DFT results

When the (101) surface of chalcopyrite AgAlS2 (space group I-42d) (ending in S over Al, from the bulk band edges) is calculated with r²SCAN, the VBM depth below vacuum is 6.46 eV.
We ran r²SCAN on LaInO (space group P4/nmm) and found that its volume per atom is 23.9 A^3/atom.
We ran r2SCAN with HSE06 band edges on a F-on-O substitution (F_O) in Pb3GeO5 (space group P21, #4) (2a position (0.12, 0.69, 0.89), optimal growth conditions for forming this defect) and found that its formation energy (EF = Eg/2) is -0.04 eV.
We ran r²SCAN on lanthanum yttrium sulfide (10-1) (space group P21/m, #11) (S (out of LaS) termination above S, Y, La (out of LaS) and S) and found that its surface relaxation Δz of the outer S atoms (relative to the slab center, outward positive) is 0.09 Å.
We ran r2SCAN+rVV10 with HSE06 band edges on a Sn-on-In substitution (Sn_In) in wurtzite indium(III) antimonide (space group P63mc, #186) and found that its transition level ε(+/0) measured from the VBM is 0.37 eV and its transition level ε(+/0) measured down from the CBM is 0.00 eV.
When an As-site vacancy (V_As) in chalcopyrite BeGeAs2 is calculated with r2SCAN with HSE06 band edges, the no-phonon line energy for electron trapping by the defect in charge state 0 is 0.72 eV, the dFC (electron capture, initial charge state 0) is 0.22 eV, the mean phonon energy Eph for capture of an electron by the 0 charge state is 26 meV, the lower bound on the HR factor for electron capture at charge 0 is 8.3, the classical activation energy for non-radiative electron capture by a centre of charge 0 is 0.28 eV and the Eem (radiative e⁻ capture, initial charge 0) is 0.50 eV.
When AuEr (100) (space group Pm-3m, #221) (Au termination above Er) is calculated with r²SCAN, the work function Φ is 4.43 eV.
When a Sn-on-As substitution (Sn_As) in alpha-arsenic(III) telluride (4i position, fractional coordinates 0.29, 0, 0.86) is calculated with HSE06, the no-phonon line energy for hole trapping by the defect in charge state -1 is 0.48 eV, the Franck-Condon shift dFC for capture of a hole by a center of charge -1 is 0.11 eV, the luminescence band maximum for radiative capture of a hole by the defect with charge -1 is 0.38 eV and the spectral width of the emission at T = 300 K (h⁺ capture, initial q = -1) is 0.18 eV.